{"formula": "diffusion of F along the Ir(111)–TaN(0001) coincidence boundary, with Ta-terminated WC-type TaN", "case": "commensurate 16:13 interface supercell, rotated 13.9°, TaN strained 2.7%/2.7%", "xc": "r²SCAN", "remark": "this method missed its lab check; an idealized interface; metastable, as the host can rebuild around the defect", "relative energy of the substitutional F–vacancy pair on Ir sites, referenced to the most stable F state there [eV]": 1.74}